* hexagonal GaN2SnZr4 (P-6m2), neutral Zr-on-Ga antisite defect (Zr_Ga), 32-atom cell, from the pure elements: PBEsol (remark: doubtful) energy of formation 1.56 eV
* MgAu8Ga2 (P-1), neutral Ga vacancy, 33-atom cell, from the pure elements: r2SCAN energy of formation 0.46 eV
* monoclinic Al2As4In5Sb3 (Cm), neutral vacancy on the Al sublattice (V_Al) (next to 3 As and 1 Sb), 28-atom cell, from the pure elements: AM05 (remark: doubtful: it includes the strain energy of another functional's geometry) energy of formation 2.74 eV
* trigonal CuIrMg3Y3Zn (P3), neutral Ir-on-Mg antisite defect (Ir_Mg), 27-atom cell, from the pure elements: r2SCAN energy of formation -0.37 eV
* tetragonal Al6Ga2Sr (P4/mmm), neutral Al-on-Ga antisite defect (Al_Ga), 36-atom cell, from the pure elements: r2SCAN+D3(BJ) (remark: doubtful: it includes the strain energy of another functional's geometry) energy of formation 0.52 eV
* Hf5Ge3N (P63/mcm), neutral Hf vacancy (17-fold site), 36-atom cell, from the pure elements: SevenNet-l3i5 (machine-learned potential) energy of formation 2.78 eV
* trigonal GaMgRh (P31m), neutral vacancy on the Rh sublattice (V_Rh) (next to 6 Ga and 3 Mg), 27-atom cell, from the pure elements: PET-OMAD-S (machine-learned potential) energy of formation 1.06 eV
* In2AsBi (P-4m2), neutral In-on-As antisite, 32-atom cell, from the pure elements: PET-OMAD-S (machine-learned potential) energy of formation 1.28 eV